r2SCAN+rVV10 run on C16H12N2OS (P-1) finished: hole mass (at 3° from b) = 10 m_e, hole mass (at 16° from [10−1]) = 13 m_e